Compound, Space group, Theory, Result, experiment
Na2Y2B2TeO10, P2_1/c, r²SCAN, E_above_hull 0.0 meV/atom; cohesion energy 5.79 eV/atom; density 4.32 g cm⁻³; spin-orbit-corrected formation energy per atom -2.642 eV/atom, "density = 4.339 g/cm³ (calculated from X-ray cell, X-ray diffraction)"
Gd3YO6, R-3, r²SCAN, antiferromagnetic-to-paramagnetic transition temperature 5.1 K; magnetic transition temperature from mean-field theory (MFT) 11 K; Curie–Weiss temperature -17 K; spin-wave bandwidth 0.90 meV; spin-wave velocity along the fastest direction 0.29 km s⁻¹; slowest magnon speed 0.17 km s⁻¹, -
Cu2ZnSiSeS3, Cm, r²SCAN, Cu 3d PDOS per atom integrated over occupied states 9.8; band center ε_3d − E_VBM of occupied Cu states -1.87 eV; Zn 3d PDOS per atom integrated over occupied states 10; band center ε_3d − E_VBM of occupied Zn states -7.52 eV; Si 3p PDOS per atom integrated over occupied states 2.2; Se 4p PDOS per atom integrated over occupied states 4.8, -
CaLaCo, C2/m, r2SCAN+rVV10, mean net atomic charge of Ca from Bader analysis 1.03 e; mean net atomic charge of La from Bader analysis 0.32 e; mean net atomic charge of Co from Bader analysis -1.27 e, -
RuRhPt6, P4/mmm, r²SCAN, density of states at the Fermi energy 1.28 per eV per atom, -
Rb3AlF6, C2/m, r²SCAN, electron density-of-states effective mass 0.50 m_0; electron effective density of states (Nc) at 300 K 9e+18 cm^-3; splitting between the lowest and second-lowest conduction bands 2.24 eV; hole effective mass 25 m_0; hole DOS mass mdh 15 m_0; 300 K effective density of valence-band states NV 1.5e+21 cm^-3, -
Ba2ScGaSe5, Cmc2_1, r2SCAN+rVV10 shifted to the HSE06 gap, "computed excess of the optical onset over the energy gap 0.12 eV; optical absorption edge at 10 μm⁻¹ (direct transitions only) 3.31 eV; coefficient of direct absorption for 589 nm light 0.35 per μm; ideal solar cell efficiency η (thickness L = 0.5 μm, direct absorption) 17.6 %", -
CaAu11Si, C2/m, r²SCAN, DOS at the Fermi level (SOC included) 0.31 per eV per atom, -